## the reaction Cu(hfac)(cod)* → Cu(cyclo[CCH2CH2CHCHCH2CH2CH])(hfac)* + H* on Al-terminated θ-CuAl2(001) precovered with 21.9 Cu per nm², 1.83 nm² cell, cod: 1,5-cyclooctadiene, hfac: hexafluoroacetylacetonate
harmonic transition-state theory on rev-vdW-DF2 results
remark: this method missed its lab check on clean surfaces' barriers; the surface itself rearranges; counts from the reactant's rearranged layer; the layer is metastable; may be too fast, as any rise to the separated fragments isn't counted
log10 of the reactive sticking coefficient at 300 °C: 0.0

## elementary step MoOCl$_{4}$* → MoCl$_{4}$* + O* on CH$_{3}$-covered Mo(321) with 7.2 preadsorbed CH$_{3}$ per nm², 1.11 nm² cell
harmonic transition-state theory on r2SCAN+rVV10//rev-vdW-DF2 results
remark: the same calculation in rev-vdW-DF2 missed its lab check on clean surfaces' barriers; the barrier may be too high, as the path starts above the reactants' lowest state; the layer rearranges into a higher form than its reference, and a lower one may exist; the search may have missed a lower arrangement of the layer; any barrier to entering the layer is left out; may be too fast, as any rise to the separated fragments isn't counted
log₁₀ of the reaction probability per gas-surface collision at 300 °C, without blocking by the layer: 0.0

## conversion of surface-bound Ir(N,N′-dimethylacetamidinato)(CO)$_{2}$ into Ir(CH$_{3}$NC(CH$_{3}$)NCH$_{2}$)(CO)$_{2}$* and an adsorbed H atom on a (111) iridium surface with a coadsorbed CO layer of 5.6 per nm², 1.61 nm² cell, Me-amd: N,N'-dimethylacetamidinate
harmonic transition-state theory on RPBE//rev-vdW-DF2 results
remark: any barrier to entering the layer is left out; may be too fast, as any rise to the separated fragments isn't counted
log₁₀ of the reaction probability per gas-surface collision at 300 °C, without blocking by the layer: -26.4

## the reaction Ru(Me-amd)2(CO)2* → Ru(Me-amd)2(CO)* + CO* on Ru(10-15) precovered with 5.9 NH per nm², 1.69 nm² cell, Me-amd: N,N'-dimethylacetamidinate
harmonic transition-state theory on RPBE//rev-vdW-DF2 results
remark: the layer rearranges into a higher form than its reference, and a lower one may exist; the search may have missed a lower arrangement of the layer; any barrier to entering the layer is left out; may be too fast, as any rise to the separated fragments isn't counted
log₁₀ of the reaction probability per gas-surface collision at 300 °C, without blocking by the layer: -28.0